CaMnCl4 [#88] (double counting: following, kelvin: 600) was studied in PBEsol+DMFT at 600 K, paramagnetic, where its max. long-lived local moment m_z (DMFT, PM phase) equals 4.9 μ_B.
tetragonal KN3 [I4/mcm] was studied in an optimally tuned hybrid, where its calculated band gap equals 7.70 eV.
Within r2SCAN+rVV10, Cs2PbNiCl6 [Fm-3m] is found to have a volume of 28.5 Å³ per atom.
Within r2SCAN, BaPa2O6 [#123] is found to have a total (electronic + ionic) dielectric constant of 19.7.
Within HSEsol, CsRbGe2Br6 [#225] is found to have a calculated minimum vertical gap between the valence and conduction bands of 0.76 eV, a mass per unit volume of 4.29 g cm⁻³ and an energy relative to competing phases of 14 meV per atom.
Within PBE, anhydrite-type NaClO4 is found to have a shear modulus μ of 9.4 GPa and a modulus of elasticity of 24 GPa.
Ti2SnB [R-3m] was studied in BEEF-vdW, where its ΔH_f equals -0.52 eV per atom.
Within r2SCAN, Na2NpF6 [#150] is found to have a total magnetic moment per atom of 0.00 μB per atom.
RbCoCl3 [#221] was studied in r2SCAN+U+rVV10, where its mass per unit volume equals 3.55 g cm⁻³ and its energy relative to competing phases equals 14 meV per atom.
YB [#166] was studied in PBE, where its volume equals 17.1 Å³ per atom.
AgInS2 [#166] was studied in r2SCAN, where its optical dielectric constant calculated with r2SCAN equals 9.45.
Within PBE+U, NiVO(PO4) [#15] is found to have a max. atomic moment of 1.73 μ_B, a μ_0M_s of 0.52 T and an energy advantage of parallel spin alignment over the best alternative arrangement of 4 meV per magnetic atom.